Calculated properties

Calculations on the reaction Al(CH3)2Cl2* + NiCl* → Al(CH3)Cl2* + Ni(CH3)Cl* on Al-terminated NiAl(100) with rev-vdW-DF2 (remark: the saddle is only one stage's, and another may be higher; DFT didn't follow the whole path) yield a Al-C distance in the transition state (breaking bond) of 1.97 Å, a C-Ni distance in the transition state (forming bond) of 2.83 Å, a magnitude of the transition state's imaginary frequency (rigid slab) of 38 cm-1, a net Bader charge on the adsorbate in the transition state of -2.63 e and a zero-point correction to the forward barrier of -0.02 eV. Calculations on AlH(CH$_3$)(ads) → AlH(ads) + CH$_3$(ads) on mixed-terminated (Al/Ru) RuAl(110) with rev-vdW-DF2 yield a Al-C distance in the transition state (breaking bond) of 2.28 Å, a magnitude of the transition state's imaginary frequency (rigid slab) of 225 cm-1, a net Bader charge on the adsorbate in the transition state of 0.23 e and a zero-point correction to the forward barrier of -0.07 eV.